DFT results

GGA-PBEsol predicts that AgCuAl (11-20) (space group P3m1, No. 156) (7.0 Å film) has a mean density of states in a window of roughly ±0.2 eV centred on E_F of 0.285 states/eV per atom.